Computed values

Q: What does TASK give for an O vacancy with added N near the interface of Al2O3 on cation-terminated In0.5Ga0.5As(001) (0.1 Å into the In0.5Ga0.5As from interface 1, the upper cation-terminated (001) face of In0.5Ga0.5As against Al2O3) (remark: one site in one model; a metastable level in HSE06; includes a wider rearrangement of the stack; the same calculation in HSE06 missed its lab check)?
A: The defect transition level (+1/0) above E$_V$ of In$_{0.5}$Ga$_{0.5}$As is 0.73 eV and the defect transition level (0/-1) above E$_V$ of In$_{0.5}$Ga$_{0.5}$As is 0.04 eV.